DFT results

formula & symmetry & method & calculated bandgap energy [eV] \\
\hline
tetragonal LaSc₂In₃ & P4/mmm, #123 & HSE06 & 0.00 \\
monoclinic RbSnH & P2₁/m, #11 & HSE12 & 1.12 \\